{"compound": "Y2IrNi", "space_group": "P4/mmm", "method": "vdW-DF-cx", "density of states within about 0.4 eV of the Fermi level [states/eV per atom]": 0.556}
{"compound": "Al2O3", "space_group": "Pm", "system": "neutral missing aluminum atom (site 5 of 6), 30 atoms/cell", "experimental value": "undoped Al2O3 (α (sapphire), R-3c): band gap 8.8 eV", "method": "r²SCAN", "calculated widest gap near the Fermi level [eV]": 4.516, "calculated gap between filled and empty levels [eV]": 0.161}
{"compound": "NbPt3Al2(101)", "space_group": "P4/mmm", "system": "10.9-Å-thick slab", "method": "HSE", "density of states within about 0.2 eV of the Fermi level [states/eV per atom]": 0.344}
{"compound": "NbVMo2Se6Te2", "space_group": "Imm2", "method": "optB88-vdW", "magnetic moment [μB per atom]": 0.13}
{"compound": "Co2PtCu2Al3", "space_group": "Pmm2", "method": "GGA-PBEsol", "lattice constant a [Å]": 2.852, "lattice constant b [Å]": 4.064, "lattice constant c [Å]": 8.415, "density [g/cm³]": 8.868, "mean distance to the nearest neighbour [Å]": 2.463, "mean distance from Pt to its 12 nearest neighbours [Å]": 2.655}
{"compound": "Sc2ZrO", "space_group": "P63/mmc", "system": "(10-10) surface, 13.6 Å film", "method": "r2SCAN+D3(BJ)", "density of states within about 0.2 eV of the Fermi level [states/eV per atom]": 0.916}
{"compound": "Hf4O", "space_group": "C2/c", "system": "tungsten dopant on a hafnium site (14-fold site), sublattice concentration 1/24", "method": "GGA-PBEsol", "density of states within about 0.4 eV of the Fermi level [states/eV per atom]": 0.637}
{"compound": "MgSnF6", "space_group": "R-3", "method": "DSH", "calculated widest gap near the Fermi level [eV]": 12.35, "calculated gap between filled and empty levels [eV]": 12.35}
{"compound": "Ti3Te(111)", "space_group": "Pm-3m", "system": "9.4-Å-thick slab", "method": "r²SCAN", "mean distance to the nearest neighbour [Å]": 2.787, "distance between the film's outermost nuclei [Å]": 7.658, "shortest distance between two atoms [Å]": 2.741}
{"compound": "PbCdSn2Te4(010)", "space_group": "C2/m", "system": "11.1-Å-thick slab", "method": "N12", "calculated band gap [eV]": 0.31}
{"compound": "MgAu6Zn5", "space_group": "C2/m", "system": "neutral carbon interstitial, 24-atom cell, μ_i = μ_i(pure element)", "method": "GGA-PBEsol", "formation energy [eV]": 3.80}
{"compound": "NiNbO4", "space_group": "C2/m", "system": "(001) surface, 12.2 Å film", "method": "HSE", "remark": "doubtful: it includes the strain energy of another functional's geometry", "surface energy [J/m²]": -0.18}
{"compound": "InGeGaTe3", "space_group": "P3m1", "method": "PBEsol+SOC", "density of states within about 0.4 eV of the Fermi level [states/eV per atom]": 0.390}
{"compound": "Rb4TeSSe4", "space_group": "Cm", "method": "PBEsol+D3(BJ)", "remark": "doubtful: it includes the strain energy of another functional's geometry", "formation energy [eV per atom]": -0.81}
{"compound": "Ta2W2S7Te", "space_group": "P3m1", "system": "phosphorus dopant on a sulfur site (site 5 of 7), sublattice concentration 1/21", "method": "r2SCAN+D3(BJ)", "lattice constant a [Å]": 3.291, "mean distance from the doped site to its 3 nearest neighbours [Å]": 2.444, "change in volume per atom [%]": -0.120}
{"compound": "CoTiO3", "space_group": "R-3", "experimental value": "band gap 2.28 eV", "method": "GGA-PBEsol", "calculated band gap [eV]": 0.00}
{"compound": "Sn4OF6", "space_group": "P212121", "method": "HSE", "calculated band gap [eV]": 4.14}
{"compound": "Ti3AlC2", "space_group": "P63/mmc", "system": "Pt substituting for Al, 1 in 8", "method": "TASK", "density of states within about 0.4 eV of the Fermi level [states/eV per atom]": 0.325}
{"compound": "Ba3Ta2O8", "space_group": "R-3m", "system": "Zr substituting for Ta, 1 in 4", "method": "r2SCAN+D3(BJ)", "calculated widest gap near the Fermi level [eV]": 4.808, "calculated gap between filled and empty levels [eV]": 0.000}
{"compound": "Sr3P2(10-10)", "space_group": "P-3m1", "system": "13.2-Å-thick slab", "method": "mBEEF", "electron affinity [eV]": 3.40}
{"compound": "Sc3IrO", "space_group": "R-3c", "method": "SevenNet-0 (machine-learned potential)", "volume [Å³ per atom]": 15.4}
{"compound": "CdIn2GeN4", "space_group": "I-42m", "system": "neutral interstitial cadmium, 32-atom cell, μ_i = μ_i(pure element)", "method": "MACE-MPA-0 (machine-learned potential)", "formation energy [eV]": 4.01}
{"compound": "Rh2Pd13", "space_group": "P-1", "method": "HSE", "density of states within about 0.4 eV of the Fermi level [states/eV per atom]": 0.633, "spin polarisation near the Fermi level [%]": -72.61, "largest spin moment on one atom [μB]": 1.633}
{"compound": "Ba4Mo2SO7", "space_group": "C2/m", "method": "r²SCAN", "volume [Å³ per atom]": 16.8}
{"compound": "Ti4N2PSb", "space_group": "P-6m2", "system": "neutral Sb-on-P antisite, 32-atom cell", "method": "optB88-vdW", "density of states within about 0.4 eV of the Fermi level [states/eV per atom]": 0.512}
{"compound": "Sr6S5Se", "space_group": "C2/m", "method": "GGA-PBEsol", "volume [Å³ per atom]": 27.2}
{"compound": "SrTa2O6", "space_group": "C2/m", "system": "(010) surface, 3.9 Å film", "method": "GGA-PBEsol", "surface energy [J/m²]": 0.78}
{"compound": "Cd5SSeTe3(11-20)", "space_group": "R3m", "system": "6.7-Å-thick slab", "method": "HSE", "calculated smallest direct gap [eV]": 2.284}
{"compound": "SrAgAl6", "space_group": "P4/mmm", "system": "neutral missing aluminum atom (5-fold site), 32-atom cell, μ_i = μ_i(pure element)", "method": "OFR2", "remark": "doubtful: it includes the strain energy of another functional's geometry", "formation energy [eV]": 1.20}
{"compound": "CaFeGe2O6(001)", "space_group": "C2/c", "system": "7.8-Å-thick slab", "method": "HSE", "calculated band gap [eV]": 2.46}
{"compound": "LaRuCoB2", "space_group": "I-4m2", "system": "(100) surface, 5.6 Å film", "method": "BEEF-vdW", "work function [eV]": 4.17}
{"compound": "KLi6IrO6", "space_group": "R-3m", "system": "neutral interstitial oxygen, 28 atoms/cell", "method": "rev-vdW-DF2", "density of states within about 0.4 eV of the Fermi level [states/eV per atom]": 0.300, "spin polarisation near the Fermi level [%]": -58.62, "net spin moment of the cell [μB]": 4.01, "largest spin moment on one atom [μB]": 1.237}